{"compound": "gas-phase ion-pair formation e⁻ + Ta(NtBu)(NEt2)3 → Ta(NEt2)3⁺ + NtBu⁻ + e⁻", "method": "r2SCAN-D4//ωB97X-D3(BJ)", "remark": "not checked against measurements", "thermochemical threshold E_th(0 K) [eV]": 10.32}
{"compound": "gas-phase dissociative ionization e⁻ + MoCpH(CO)2 → MoCpH(CO) + CO⁺ + 2 e⁻", "method": "PBE0-D3(BJ)//ωB97X-D3(BJ)", "remark": "not checked against measurements; a ground state's spin is unsure", "thermochemical threshold E_th(0 K) [eV]": 16.22}